We ran HSEsol on NaSi (P3m1) and found that its calculated band gap E_g is 0.0 eV.
We ran DD-r²SCANH on francium barium strontium fluoride (Fr2BaSrF6) (Fm-3m) and found that its calculated band gap E_g is 10.5 eV.